Computed values

When CrN6Nb3Ti2 (Cm) is calculated with PBE, the mean bond length between the Cr site and its 6 nearest neighbours is 2.134 Å.